1. AgCuY (space group #12): r2SCAN V/N 19.6 Å³ per atom
2. C<sub>12</sub>H<sub>9</sub>Br<sub>3</sub>N<sub>2</sub>Zn (space group #2): r²SCAN+rVV10 principal component of the electric field gradient at the zinc site 3.99 ×10²¹ V/m², asymmetry parameter of the electric field gradient at Zn 0.96, magnitude of C<sub>Q</sub>(Zn) 11.8 MHz, Zn NQR frequency ν<sub>NQR</sub> (highest line) 3.14 MHz
3. Pt<sub>5</sub>PdCa<sub>6</sub> (space group #65): r2SCAN D(E<sub>F</sub>) 0.22 per eV per atom
4. K3Cr2P3S12 (space group P21/c): r²SCAN+rVV10 m<sub>h</sub>* along b 19 m0, effective hole mass parallel to a 30 m0